First-principles data

Ba7CuAl17Se32 (P1) / HSE06 hybrid DFT / calculated bandgap 2.79 eV
B3 BeS / HSE06 hybrid DFT / calculated smallest direct gap 6.81 eV / calculated density 2.38 g cm⁻³ / energy relative to the most stable decomposition products -1197 meV atom⁻¹ [experimental value: density 2.36 g/cm³ (ZnS type)]